Simulation summary

We ran HISS on B replacing the dangling-bond Si (backed by two Si and one O) near HfSiO4 on Si(001) (0.6 Å inside the Si from interface 2, where its bottom (001) surface meets HfSiO4) (remark: one site in one model; not checked against measurements) and found that its passivation reaction energy (negative if exothermic) exchanging atoms with α-rhombohedral B and Si (Fermi level at mid-gap of Si) is -0.39 eV.